First-principles data

Co₂AgSn₄ in R3̄m, no. 166 | r2SCAN | lattice parameter a: 4.170 angstrom | c-axis length: 27.25 angstrom | crystal density: 8.507 g/cm³ | mean NN distance: 2.618 angstrom | shortest interatomic contact: 2.587 angstrom
YScIn2N4 in C2/m, Hf substituting for Sc, 1 in 4 | r2SCAN | lattice parameter a: 21.57 angstrom | unit-cell parameter b: 3.321 angstrom | c-axis length: 5.764 angstrom | avg. dopant–NN distance (6 neighbors): 2.270 angstrom | ΔV_atom/V_atom: 0.081 %
Nb₄SnC₂P in P6̄m2, no. 187 | r2SCAN | lattice parameter a: 3.282 angstrom | c-axis length: 12.69 angstrom | crystal density: 7.648 g/cm³ | mean NN distance: 2.350 angstrom | shortest interatomic contact: 2.188 angstrom
Pb₇SnSe₃Te₅ in P1, no. 1 | r2SCAN | lattice parameter a: 4.518 angstrom | unit-cell parameter b: 7.818 angstrom | c-axis length: 15.60 angstrom
InTe (indium monotelluride) in Fm3̄m, no. 225, Be at the In position, 1 in 16 | r2SCAN | lattice parameter a: 6.225 angstrom | avg. dopant–NN distance (6 neighbors): 2.967 angstrom | ΔV_atom/V_atom: -0.168 %
ε-indium sulphide, Y at the In position, 6.25% Y | HSE06 | lattice parameter a: 6.606 angstrom | c-axis length: 17.73 angstrom | avg. dopant–NN distance (6 neighbors): 2.710 angstrom | ΔV_atom/V_atom: 0.926 %
rhombohedral Bi in R-3m, Ni substituting for Bi, 1 in 32 | r2SCAN | lattice parameter a: 4.484 angstrom | c-axis length: 12.19 angstrom | avg. dopant–NN distance (6 neighbors): 2.896 angstrom | ΔV_atom/V_atom: -3.853 %
MgTiNb2O8 in C2 | r2SCAN | lattice parameter a: 6.544 angstrom | unit-cell parameter b: 10.66 angstrom | c-axis length: 4.848 angstrom